Cd2HfTiO6 in R3, -3% uniaxial strain along [0001]
functional: HSE
calculated lowest direct bandgap: 4.892 eV
energy difference ΔE with respect to the unstrained lattice: 5.994 meV atom⁻¹
uniaxial tensile stress (negative in compression): -4.863 GPa

Ag<sub>3</sub>Nb in P4/nmm
functional: revTPSS
calculated VBM–CBM gap: 0.00 eV